Simulation summary

Within SCAN+rVV10, Si7C (Amm2) (+2.25% shear, axes [100] and [001]) is found to have a N(E) within ~0.2 eV of E_F of 0.061 states/eV per atom, an energy relative to the unstrained structure of 2.412 meV per atom and a shearing stress (τ) of 1.976 GPa.